Relaxed structures from a DFT study of Zn on Ga's site at the perfect screw dislocation in GaAs (F-43m)

They can include metastable forms and reference structures, such as a clean host or a free molecule. Learned potentials proposed many of the starting structures, and made any amorphous part.

The defect in the dipole's cell (As288Ga287Zn, charge -1), relaxed in r2SCAN:
576
Lattice="21.2493 -19.6576 2.0034 20.655 19.6576 -2.0062 0 0 16.0337" pbc="T T T"
Ga 30.101 10.232 -0.971
As 27.773 9.466 -0.754
Ga 13.839 6.889 -0.673
As 13.838 9.341 -0.75
As 25.463 6.184 -0.561
Ga 16.16 10.158 -0.568
Ga 23.099 10.242 -0.578
As 16.166 12.623 -0.557
Ga 25.414 13.55 -0.59
As 18.517 6.135 -0.496
Ga 20.829 6.997 -0.499
As 20.804 9.429 -0.512
As 23.106 12.708 -0.498
Ga 18.542 3.688 -0.36
Ga 18.481 13.473 -0.441
As 18.437 15.933 -0.328
Ga 20.736 16.782 -0.291
Ga 40.731 0.402 0.026
As 20.661 19.235 -0.029
Ga 5.785 0.481 0.114
Ga 29.995 0.555 0.299
As 25.7 -3.656 0.386
Ga 14.12 -2.952 0.381
As 5.686 2.922 0.386
Ga 35.98 3.609 0.43
Ga 28.015 -2.81 0.471
As 33.673 2.733 0.602
Ga 8.001 3.695 0.62
As 11.851 -3.882 0.692
As 8.007 6.161 0.734
As 30.406 -6.948 0.839
Ga 11.807 -6.297 0.773
Ga 31.283 6.955 0.906
As 10.333 9.4 0.984
As 31.29 9.413 0.982
As 9.457 -6.97 1.12
Ga 10.329 6.939 1.063
Ga 32.718 -6.152 1.202
As 28.939 6.254 1.217
Ga 12.668 10.168 1.211
As 32.701 -3.665 1.295
As 12.723 2.781 1.33
Ga 28.949 3.833 1.294
Ga 26.6 10.275 1.293
As 15.014 6.084 1.374
Ga 24.291 7.006 1.45
As 17.341 9.383 1.422
As 24.284 9.459 1.422
As 26.61 12.739 1.364
Ga 14.994 13.439 1.431
Ga 7.034 -2.771 1.529
Ga 15.027 3.634 1.52
As 21.983 6.165 1.525
Ga 17.319 6.953 1.475
Zn 19.636 10.214 1.477
As 19.626 12.651 1.533
Ga 21.9 13.515 1.525
As 4.736 -3.643 1.587
Ga 35.037 -2.931 1.586
As 26.661 2.908 1.578
As 10.708 -0.57 1.659
As 19.712 2.857 1.681
Ga 22.012 3.716 1.665
As 21.903 15.972 1.683
As 34.89 -0.484 1.904
Ga 12.942 0.368 1.917
Ga 26.607 0.44 1.897
As 17.504 -0.449 2.023
As 24.34 -0.396 1.981
Ga 2.282 0.439 2.006
Ga 19.796 0.413 1.969
Ga 37.217 0.375 2.005
As 6.954 -0.334 2.097
As 20.006 -16.804 2.293
Ga 22.309 -15.951 2.308
As 22.196 -3.69 2.287
Ga 17.569 -2.899 2.274
Ga 24.498 -2.835 2.324
As 22.283 -13.497 2.445
As 19.921 -6.986 2.441
Ga 22.231 -6.142 2.445
As 15.268 -3.749 2.403
As 37.168 2.817 2.386
Ga 4.532 3.732 2.408
Ga 17.624 -12.742 2.492
Ga 24.594 -12.66 2.518
As 17.618 -10.283 2.543
As 24.592 -10.202 2.547
Ga 19.931 -9.442 2.492
Ga 15.277 -6.203 2.538
As 15.308 -13.583 2.59
As 26.911 -6.905 2.605
As 29.269 -3.628 2.611
Ga 10.606 -2.915 2.612
Ga 26.906 -9.36 2.679
As 9.173 3.012 2.722
Ga 32.476 3.636 2.742
Ga 12.963 -9.475 2.759
As 12.967 -7.026 2.773
Ga 29.244 -6.099 2.785
As 32.476 6.102 2.835
Ga 30.03 0.604 2.905
Ga 30.106 10.247 3.039
Ga 9.073 0.607 3.067
As 11.521 6.108 3.137
As 33.925 -7.036 3.2
Ga 8.28 -6.103 3.189
Ga 11.523 3.641 3.229
As 30.128 3.009 3.251
Ga 13.841 6.92 3.333
Ga 27.775 7.011 3.276
As 13.826 9.379 3.272
As 27.78 9.466 3.268
As 8.311 -3.632 3.362
Ga 31.569 -2.916 3.361
As 25.463 6.19 3.447
Ga 16.158 10.172 3.384
As 16.156 12.637 3.447
Ga 25.411 13.541 3.408
As 18.509 6.123 3.496
Ga 20.824 6.987 3.531
As 20.798 9.416 3.462
Ga 23.093 10.235 3.454
As 23.104 12.7 3.493
Ga 18.474 13.488 3.51
As 36.225 -3.759 3.569
Ga 3.541 -2.83 3.65
As 16.22 2.814 3.584
Ga 18.531 3.674 3.647
Ga 25.486 3.737 3.565
Ga 38.527 -2.906 3.697
As 23.184 2.891 3.687
As 18.423 15.944 3.693
Ga 20.725 16.791 3.716
As 38.454 -0.452 3.947
As 27.911 -0.335 3.877
As 3.387 -0.39 3.993
As 20.96 -0.42 3.997
Ga 16.264 0.378 3.966
Ga 23.237 0.444 3.967
Ga 40.747 0.403 4.002
As 20.635 19.242 3.996
As 13.936 -0.48 4.068
Ga 5.652 0.442 4.078
Ga 33.901 0.367 4.056
As 23.479 -16.769 4.288
Ga 18.825 -15.997 4.329
As 18.737 -3.724 4.292
Ga 21.037 -2.868 4.262
As 31.667 -0.57 4.314
Ga 18.76 -6.177 4.44
As 25.692 -3.639 4.39
Ga 14.075 -2.924 4.388
Ga 27.995 -2.77 4.446
As 5.708 2.91 4.396
As 18.799 -13.54 4.474
As 25.76 -13.472 4.529
Ga 21.112 -12.696 4.458
As 21.103 -10.238 4.498
Ga 23.418 -9.398 4.534
As 16.452 -7.019 4.528
As 23.41 -6.94 4.474
Ga 35.983 3.634 4.456
Ga 14.143 -12.761 4.641
Ga 16.455 -9.474 4.564
Ga 25.727 -6.098 4.564
As 33.68 2.784 4.642
Ga 28.074 -12.654 4.699
As 14.145 -10.309 4.712
As 28.074 -10.201 4.706
As 11.742 -3.661 4.678
Ga 7.996 3.834 4.681
Ga 11.755 -6.146 4.773
As 7.986 6.256 4.758
Ga 30.402 -9.425 4.936
As 30.413 -6.969 4.852
Ga 31.28 6.938 4.906
As 10.335 9.413 4.996
As 31.287 9.4 4.983
As 9.448 -6.946 5.136
Ga 10.333 6.955 5.071
Ga 32.769 -6.303 5.198
As 28.961 6.162 5.237
As 32.809 -3.886 5.279
Ga 12.664 10.18 5.254
Ga 26.603 10.287 5.302
As 12.721 2.736 5.368
Ga 28.956 3.696 5.352
As 15.016 6.077 5.377
As 17.331 9.38 5.419
As 24.299 9.449 5.432
As 26.597 12.74 5.374
Ga 14.992 13.438 5.444
Ga 7.054 -2.813 5.503
Ga 15.031 3.615 5.534
As 21.989 6.15 5.536
Ga 17.336 6.925 5.475
Ga 24.295 6.994 5.462
Ga 19.664 10.2 5.463
As 19.627 12.666 5.52
Ga 21.936 13.509 5.52
As 4.743 -3.659 5.585
Ga 35.081 -2.961 5.59
As 26.641 2.923 5.587
Ga 9.038 0.555 5.674
As 19.711 2.854 5.684
Ga 22.017 3.704 5.673
As 21.909 15.97 5.68
As 35.141 -0.508 5.933
Ga 19.779 0.408 5.945
Ga 26.743 0.484 5.86
As 17.498 -0.458 5.97
As 6.831 -0.39 6.027
As 24.438 -0.38 5.985
Ga 37.382 0.377 6.018
Ga 12.85 0.332 6.132
Ga 2.275 0.44 6.051
As 20.006 -16.806 6.296
Ga 22.308 -15.958 6.311
As 22.209 -3.68 6.302
Ga 17.559 -2.904 6.268
Ga 24.514 -2.822 6.34
As 15.261 -3.759 6.383
As 37.195 2.812 6.388
Ga 4.529 3.731 6.39
As 22.285 -13.503 6.451
Ga 17.629 -12.732 6.503
Ga 24.596 -12.662 6.527
Ga 19.936 -9.435 6.503
As 19.927 -6.979 6.455
Ga 15.274 -6.212 6.533
Ga 22.239 -6.135 6.457
As 15.315 -13.566 6.611
As 17.623 -10.274 6.556
As 24.587 -10.207 6.554
As 26.9 -6.929 6.607
As 29.225 -3.654 6.588
Ga 12.958 -9.481 6.732
Ga 26.906 -9.386 6.682
As 12.958 -7.027 6.719
As 9.17 2.87 6.654
Ga 29.222 -6.112 6.781
Ga 10.606 -3.014 6.826
Ga 32.434 3.642 6.784
As 32.46 6.106 6.85
As 31.65 -0.594 6.907
Ga 30.107 10.232 7.046
As 10.695 -0.589 7.083
As 11.509 6.103 7.139
Ga 8.262 -6.109 7.209
Ga 31.566 -3.02 7.164
Ga 11.481 3.641 7.205
As 33.917 -7.024 7.27
As 30.125 2.869 7.335
Ga 13.844 6.89 7.339
Ga 27.773 7.018 7.251
As 13.847 9.343 7.271
As 27.78 9.465 7.262
As 8.269 -3.651 7.403
Ga 16.167 10.173 7.412
Ga 23.125 10.255 7.448
Ga 25.425 13.553 7.424
As 18.514 6.128 7.51
As 25.468 6.18 7.454
Ga 20.827 6.967 7.529
As 20.811 9.421 7.491
As 16.158 12.63 7.455
As 23.111 12.715 7.508
Ga 18.471 13.467 7.536
As 36.218 -3.763 7.606
Ga 3.555 -2.829 7.649
As 16.244 2.82 7.6
Ga 25.484 3.726 7.602
Ga 38.516 -2.906 7.721
As 23.179 2.884 7.696
Ga 18.544 3.678 7.655
As 18.44 15.925 7.692
Ga 20.739 16.779 7.72
Ga 33.806 0.325 7.857
Ga 23.231 0.437 7.941
As 38.449 -0.458 8.022
As 3.484 -0.383 8.005
As 20.933 -0.417 7.99
As 27.786 -0.39 7.963
Ga 16.428 0.385 7.97
Ga 40.731 0.402 8.043
As 20.661 19.231 7.987
As 14.187 -0.502 8.056
Ga 5.786 0.482 8.13
As 23.472 -16.766 8.301
Ga 18.837 -15.988 8.338
As 18.722 -3.718 8.297
Ga 21.024 -2.865 8.265
Ga 29.995 0.554 8.316
Ga 18.75 -6.173 8.447
As 25.7 -3.657 8.402
Ga 14.121 -2.952 8.398
As 5.687 2.923 8.402
Ga 35.98 3.608 8.447
As 18.807 -13.535 8.481
As 25.762 -13.471 8.54
Ga 21.117 -12.694 8.464
As 21.106 -10.24 8.506
Ga 23.419 -9.4 8.544
As 16.439 -7.012 8.537
As 23.411 -6.946 8.484
Ga 28.015 -2.811 8.488
Ga 16.445 -9.469 8.574
Ga 25.726 -6.11 8.572
As 33.674 2.732 8.619
Ga 8.003 3.696 8.637
Ga 14.13 -12.746 8.654
Ga 28.07 -12.631 8.744
As 14.125 -10.283 8.72
As 28.074 -10.182 8.732
As 11.852 -3.881 8.709
Ga 11.808 -6.296 8.789
As 8.009 6.162 8.751
Ga 30.408 -9.412 8.95
As 30.405 -6.947 8.856
Ga 31.287 6.955 8.922
As 10.337 9.401 9.001
As 31.295 9.413 8.999
As 9.458 -6.969 9.135
Ga 10.331 6.94 9.081
Ga 32.717 -6.151 9.217
As 28.943 6.252 9.233
Ga 12.673 10.171 9.228
As 32.7 -3.664 9.312
As 12.728 2.786 9.347
Ga 28.952 3.831 9.31
Ga 26.616 10.277 9.309
As 15.021 6.094 9.392
As 17.327 9.38 9.443
As 24.299 9.453 9.437
As 26.614 12.74 9.38
Ga 14.99 13.443 9.447
Ga 7.036 -2.77 9.545
Ga 15.034 3.637 9.538
As 21.994 6.154 9.542
Ga 17.339 6.925 9.493
Ga 24.304 6.997 9.466
Ga 19.644 10.213 9.493
As 19.624 12.67 9.545
Ga 21.934 13.507 9.54
As 4.736 -3.642 9.602
Ga 35.035 -2.931 9.6
As 26.665 2.904 9.595
As 10.712 -0.567 9.677
As 19.712 2.853 9.698
Ga 22.016 3.701 9.683
As 21.897 15.963 9.699
As 34.89 -0.484 9.922
Ga 12.945 0.372 9.934
Ga 26.608 0.437 9.913
As 17.504 -0.45 10.04
As 24.341 -0.4 9.998
Ga 2.282 0.437 10.022
Ga 19.797 0.408 9.986
Ga 37.217 0.375 10.023
As 6.955 -0.333 10.114
As 20.006 -16.805 10.31
Ga 22.309 -15.951 10.326
As 22.196 -3.69 10.304
Ga 17.57 -2.9 10.29
Ga 24.499 -2.838 10.341
As 15.269 -3.749 10.419
As 37.167 2.816 10.405
Ga 4.532 3.731 10.424
As 22.282 -13.497 10.462
Ga 17.624 -12.742 10.509
Ga 24.594 -12.66 10.535
Ga 19.931 -9.442 10.509
As 19.921 -6.986 10.458
Ga 22.231 -6.143 10.462
As 15.308 -13.584 10.607
As 17.618 -10.284 10.56
As 24.591 -10.202 10.564
As 26.911 -6.905 10.622
Ga 15.278 -6.203 10.555
As 29.269 -3.628 10.628
Ga 10.609 -2.914 10.629
Ga 26.905 -9.36 10.697
As 9.175 3.013 10.739
Ga 12.966 -9.475 10.776
As 12.968 -7.026 10.79
Ga 29.244 -6.098 10.802
Ga 32.477 3.636 10.759
Ga 30.03 0.604 10.922
As 32.477 6.102 10.853
Ga 9.073 0.608 11.084
Ga 30.112 10.247 11.055
As 33.923 -7.034 11.217
Ga 8.285 -6.102 11.205
Ga 11.525 3.642 11.247
As 11.524 6.109 11.154
As 30.129 3.009 11.269
Ga 27.781 7.009 11.292
As 13.836 9.379 11.286
As 27.788 9.465 11.285
As 8.313 -3.63 11.379
Ga 31.568 -2.916 11.377
Ga 13.846 6.919 11.356
Ga 16.163 10.184 11.439
Ga 25.421 13.543 11.427
As 18.506 6.116 11.524
As 25.47 6.186 11.464
Ga 20.822 6.958 11.537
As 20.808 9.412 11.492
Ga 23.122 10.246 11.459
As 16.148 12.642 11.468
As 23.11 12.704 11.519
As 36.223 -3.758 11.586
As 16.22 2.814 11.602
Ga 25.49 3.733 11.582
Ga 18.463 13.475 11.565
Ga 38.526 -2.91 11.714
Ga 3.54 -2.838 11.666
As 23.188 2.884 11.704
Ga 18.532 3.663 11.667
As 18.425 15.935 11.706
Ga 20.726 16.786 11.738
As 27.911 -0.335 11.895
As 38.455 -0.456 11.964
As 3.384 -0.396 12.009
As 20.96 -0.421 12.015
Ga 16.265 0.376 11.983
Ga 23.239 0.439 11.984
Ga 40.747 0.4 12.019
As 20.634 19.238 12.013
As 13.937 -0.48 12.085
Ga 5.65 0.438 12.094
Ga 33.9 0.367 12.073
As 23.479 -16.771 12.305
Ga 18.825 -15.998 12.346
As 18.737 -3.724 12.309
Ga 21.037 -2.869 12.279
As 31.667 -0.57 12.331
As 25.692 -3.639 12.408
Ga 14.076 -2.924 12.405
As 5.707 2.907 12.412
As 18.799 -13.541 12.491
As 25.76 -13.473 12.545
Ga 21.111 -12.696 12.475
As 21.103 -10.239 12.515
As 16.452 -7.019 12.545
As 23.41 -6.94 12.492
Ga 18.76 -6.177 12.457
Ga 27.995 -2.77 12.463
Ga 35.983 3.635 12.472
Ga 16.456 -9.474 12.581
Ga 23.418 -9.398 12.552
Ga 25.727 -6.098 12.581
Ga 14.144 -12.761 12.658
Ga 28.074 -12.654 12.716
As 14.145 -10.309 12.729
As 28.075 -10.202 12.722
As 11.743 -3.662 12.695
As 33.68 2.784 12.66
Ga 7.996 3.832 12.697
Ga 11.756 -6.147 12.79
As 7.986 6.254 12.774
As 30.414 -6.969 12.869
Ga 31.281 6.939 12.923
Ga 30.402 -9.424 12.952
As 10.336 9.412 13.009
As 31.288 9.4 13.002
Ga 10.333 6.954 13.087
As 9.45 -6.946 13.153
Ga 32.769 -6.302 13.218
As 32.808 -3.885 13.296
As 28.962 6.162 13.255
Ga 12.664 10.179 13.271
Ga 26.604 10.286 13.312
As 12.721 2.736 13.386
Ga 28.956 3.696 13.369
As 15.016 6.076 13.398
As 24.3 9.448 13.445
As 26.597 12.739 13.394
Ga 7.055 -2.813 13.52
As 21.989 6.15 13.548
Ga 17.335 6.924 13.509
Ga 24.295 6.993 13.474
As 17.33 9.38 13.457
Ga 19.663 10.197 13.518
Ga 14.993 13.437 13.48
As 4.743 -3.659 13.603
Ga 35.079 -2.961 13.609
As 26.641 2.924 13.606
Ga 15.03 3.614 13.555
As 19.627 12.664 13.558
Ga 21.936 13.508 13.553
Ga 9.037 0.554 13.691
As 19.711 2.854 13.705
Ga 22.016 3.704 13.683
As 21.909 15.969 13.701
As 35.141 -0.508 13.95
Ga 26.743 0.485 13.877
As 17.498 -0.458 13.987
As 6.829 -0.391 14.044
As 24.439 -0.379 14.004
Ga 19.78 0.407 13.963
Ga 37.381 0.378 14.034
Ga 12.85 0.331 14.149
Ga 2.274 0.437 14.068
As 20.006 -16.808 14.313
Ga 22.308 -15.96 14.328
As 22.209 -3.68 14.32
Ga 17.56 -2.905 14.285
As 15.261 -3.759 14.4
Ga 24.514 -2.821 14.358
As 37.195 2.814 14.404
Ga 4.528 3.729 14.406
As 22.285 -13.504 14.468
Ga 17.629 -12.731 14.521
Ga 24.596 -12.662 14.544
Ga 19.936 -9.435 14.521
As 19.927 -6.979 14.472
Ga 22.239 -6.135 14.474
As 15.315 -13.565 14.628
As 17.623 -10.274 14.574
As 24.588 -10.208 14.571
As 26.901 -6.929 14.624
Ga 15.275 -6.212 14.55
As 29.225 -3.654 14.605
Ga 12.959 -9.481 14.75
Ga 26.907 -9.386 14.698
As 12.958 -7.027 14.737
As 9.168 2.868 14.67
Ga 29.223 -6.112 14.799
Ga 10.606 -3.016 14.842
Ga 32.433 3.643 14.801
As 31.649 -0.593 14.924
As 32.459 6.107 14.868
As 10.695 -0.59 15.099
Ga 8.262 -6.11 15.227
Ga 31.566 -3.02 15.182
Ga 11.477 3.639 15.222
As 11.506 6.1 15.155
As 33.918 -7.024 15.287
Ga 27.768 7.02 15.267
As 8.269 -3.652 15.419
As 30.124 2.871 15.353
As 36.218 -3.763 15.624
As 16.244 2.82 15.619
Ga 25.48 3.731 15.618
Ga 38.515 -2.906 15.738
Ga 3.555 -2.83 15.669
As 23.175 2.891 15.712
Ga 33.805 0.325 15.874
As 38.449 -0.457 16.035
As 3.483 -0.384 16.022
As 20.933 -0.416 16.007
As 27.786 -0.389 15.981
Ga 16.427 0.386 15.986
Ga 23.229 0.443 15.958
As 14.187 -0.503 16.073
As 23.472 -16.768 16.318
As 18.722 -3.717 16.315
Ga 21.023 -2.863 16.283
Ga 18.837 -15.988 16.354
As 18.808 -13.535 16.498
Ga 21.117 -12.694 16.48
As 21.107 -10.239 16.523
As 23.411 -6.946 16.501
Ga 18.75 -6.172 16.464
As 25.762 -13.472 16.557
Ga 16.445 -9.469 16.591
Ga 23.42 -9.4 16.561
As 16.439 -7.012 16.555
Ga 25.726 -6.11 16.589
Ga 14.129 -12.745 16.671
As 14.124 -10.282 16.738
As 28.075 -10.182 16.748
Ga 28.07 -12.632 16.76
Ga 30.41 -9.413 16.965
